Q: What does r2SCAN meta-GGA give for a Zn atom (bonded to 4 O at 1.94 to 1.99 Å) in amorphous Ga-Zn-O with Ga:Zn = 1:1 (pristine, quenched model 7) (remark: such values missed their lab check; a learned potential made the glass; the sign means little, as η is near 1)?
A: The quadrupole coupling C_Q of ⁶⁷Zn is -6.3 MHz and the field-gradient asymmetry η is 0.98.

Q: What does DFT (PBEsol) give for the band of the rock of CH3 bonded to Si (mixed with the antisymmetric Si-C stretch of CH3 bonded to Si; the 2nd highest in wavenumber of 3 such; 2 modes per cell) at the reacting site after the step O-H* + SiMe3(NMe2) → O-SiMe3* + HNMe2 on α-quartz SiO2(0001) surface with 9.7 geminal silanols/nm² (1.4 nm² supercell) (remark: such values missed their lab check in r2SCAN+rVV10; the product may have lower forms)?
A: The harmonic wavenumber (intensity-weighted mean) is 742 cm-1.

Q: What does rev-vdW-DF2 give for an ordered monolayer of the carboxylic acid C7H6O2 (R-COOH → RCOO* + ½ H2, R = phenyl) on unmodified titanium (0001) (surface density 3.85 molecules per nm², 2 in each cell) (remark: not checked against measurements; r2SCAN+rVV10's magnetism here may be an artefact; a carboxylate has bent over, and binds through its carbon too; without spin, though the layer may be magnetic)?
A: The reaction energy per molecule (from the uncoated surface and the gas, negative if favourable) is -5.12 eV and the reaction energy per area (from the uncoated surface and the gas, negative if favourable) is -19.7 eV/nm².

Q: What does harmonic transition-state theory on RPBE//rev-vdW-DF2 give for the reaction N2O* → NO* + N* on Mo(110) precovered with 10.7 O per nm² (1.12 nm² cell) (remark: the layer has a lower arrangement that the search missed; the barrier may be far too high, as the path may not begin at the reactant's lowest pose; the layer rearranges into a higher form than its reference, and a lower one may exist; the barrier may be far too high, as the top wasn't joined to the reactant; no saddle, as the path falls straight to the products)?
A: The log10 of the reaction probability per collision from the gas (300 °C, if the layer doesn't block it) is -3.4.

Task: estimate the PBEsol on r2SCAN geometries result for La on Si's site in RhSi in Pnma (rich limits set by the pure elements or spontaneous vacancies, ignoring other compounds) (remark: not checked against measurements; may not be converged with the cell's size).
Answer: solution energy (Rh-rich, La from bulk La) 1.43 eV and solution energy (Si-rich, La from bulk La) 3.20 eV

Task: estimate the DFT (PBEsol) result for the band of the C-H stretch of CH3 bonded to N (3 modes per cell) at the reacting site after the step C-H* + Hf(NMe2)4 → C-Hf(NMe2)3* + HNMe2 on diamond (111) slab with every top-layer C capped by a single H (0.9 nm² supercell) (remark: not checked against measurements; the product may have lower forms).
Answer: infrared intensity (per cell, field normal to the surface) 0.3 km/mol

Q: What does r2SCAN molecular dynamics give for one impact of a neutral 25 eV Cl atom on restructured variant of non-crystalline Si3N4 carrying both NH and F (along the normal, straight-in line passing 1.77 Å from H (z = +0.7 Å) and 1.30 Å from N (z = 0), z from the top, slab at 0 K, depth convention positive below the host's highest atom) (remark: one trajectory, not a mean; a learned potential made the glass)?
A: The depth of the projectile (at 46.8 fs) is 0.32 Å, the depth of the projectile (at 96.7 fs) is -0.02 Å, the depth of the projectile (at 170 fs) is -0.90 Å, the depth of the projectile (at 250.4 fs) is -1.78 Å and the depth of the projectile (at 331.2 fs) is -2.29 Å.

Q: What does r2SCAN on r2SCAN+rVV10 geometries give for a C atom (in C4H10Ga; bonded to 2 H, C and Ga; C-C 1.53 Å, C-Ga 1.98 Å) of reacted GaEt3 (split into C4H10Ga (on O) and C2H5 (on Ga)) on bare β-Ga2O3(010) (coverage 0.73 per nm²) (remark: the surface is metastable, as it has a lower form; other products may be lower)?
A: The Bader charge of C (ground state) is -0.39 e, the Bader charge of C (with the core hole, counting its charge) is -1.20 e and the adsorbate's gain of Bader electrons with the core hole (which overstates the charge transfer) is 0.20.